According to r²SCAN+D3(BJ), CsRbHfCl2I4 (Cm) has a mean clamped-ion dielectric constant of 3.630 and an orientationally averaged refractive index in the long-wavelength limit of 1.905.